First-principles data

Task: estimate the DFT (r2SCAN) result for an O atom (bonded to 1 In, 2 Ga and 1 Zn; 2.97 Å from the defect) at an O vacancy (charge +2; the missing O was bonded to 1 In, 1 Ga and 2 Zn; nearest metals Zn at 2.0 Å, Ga at 2.1 Å, Zn at 2.1 Å, In at 2.9 Å and Zn at 3.1 Å) in low-density amorphous InGaZnO4 (4.75 g/cm³) (remark: such values missed their lab check; a learned potential made the glass).
Answer: electric quadrupole coupling constant C_Q of the O-17 nucleus -3.65 MHz and EFG asymmetry parameter η 0.62